Formula; System; Theory; Remark; O-H(surf)···O hydrogen bond length (shortest, H···O) [angstrom]; Maximum adsorption-induced S–C bond length change [angstrom]; Maximum adsorption-induced C–O bond length change [angstrom]
COS on am-SiO2 with a surface OH concentration of 4.1×10¹⁴ cm⁻²; adsorbed without dissociation, 0.69/nm²; r2SCAN+rVV10; "one small patch, and a learned potential made the glass; the surface is metastable, as it has a lower form"; 1.90; -0.011; 0.010